Simulation summary

Compound  Space group  System  Theory  Result  experiment
SnS  Pnma, #62  (010) surface plane, slab thickness = 10.0 Å  PBEsol  ionization potential 4.99 eV  SnS (Pnma): ionisation energy = 4.71 eV (single crystal, 300 K, XPS)
SrLaI4  C2/c  (001) surface, 6.2 Å film  PBEsol  electron affinity 2.51 eV  -